gaseous TaCl5(NCMe), name: (acetonitrile)pentachlorotantalum; r²SCAN-D4//ωB97X-D3(BJ) (remark: not checked against measurements); vertical ionisation energy (VIE) 9.53 eV; adiabatic ionization energy 9.18 eV; vertical electron affinity 1.65 eV; adiabatic electron affinity E_ea 1.98 eV; VDE (anion) 2.22 eV